## Au₅Ag₂Cu in C2/m, monoclinic, neutral Cu monovacancy (V_Cu), cell size N_atoms = 32
HSE06 results
density of states within about 0.4 eV of the Fermi level: 0.236 states/eV per atom

## hexagonal CsVCl3 in P63/mmc
r2SCAN+rVV10 results
remark: not the ground state
net moment: 0.60 μB per atom

## Ca₃La₃Pd₄ in C2, monoclinic, neutral La antisite on the Pd site (La_Pd) (site 3 of 3), cell size N_atoms = 30
HSE06 results
density of states within about 0.4 eV of the Fermi level: 0.643 states/eV per atom

## LaYRh₂Ge₄ in C2/m, monoclinic, neutral Ge self-interstitial (Geᵢ), cell size N_atoms = 32
r2SCAN results
density of states within about 0.4 eV of the Fermi level: 0.323 states/eV per atom

## Hf₃VS₈ in P2/m, monoclinic, neutral Hf monovacancy (v_Hf) (site 3 of 3), cell size N_atoms = 24
r2SCAN+D3(BJ) results
density of states within about 0.4 eV of the Fermi level: 0.249 states/eV per atom
spin polarisation near the Fermi level: -54.51 %
net spin moment of the cell: 1.983 μB
largest spin moment on one atom: 0.654 μB

## (112̄0) GaAl₃BAs₅ surface in R3m, rhombohedral, thickness t = 5.8 Å
PBEsol results
computed band gap: 0.00 eV

## PdRh₂S₄ in I4₁/amd, tetragonal, neutral Rh monovacancy (V_Rh), cell size N_atoms = 28
PBEsol results
density of states within about 0.4 eV of the Fermi level: 0.593 states/eV per atom

## Pt2BiSbAs2 in P21
TPSS results
remark: doubtful: it includes the strain energy of another functional's geometry
energy of formation: -0.36 eV per atom

## Sr₂SnI₆ in R3̄m, rhombohedral, substitutional Bi on the Sn site (Bi_Sn), 1 in every 4 substituted
r2SCAN+D3(BJ)-ATM results
remark: doubtful: the moment doesn't fit the electron count, so bands are partly filled on this k-mesh
net spin moment of the cell: 0.778 μB
largest spin moment on one atom: 0.366 μB

## Ca₃LaNi₈ in R3m, rhombohedral, neutral Ca monovacancy (V_Ca) (next to 3 Ca, 1 La and 12 Ni), 36-atom simulation cell, with respect to the elemental phases
PBEsol results
defect formation energy: 1.04 eV

## (110) GdCrO₄ surface in I4₁/amd, tetragonal, thickness t = 5.1 Å
HSE06 results
remark: doubtful
electron affinity: 4.39 eV

## Pd₈AuIn₂ in C2/m, monoclinic
PET-MAD-S 1.6 (machine-learned potential) results
bulk modulus: 140 GPa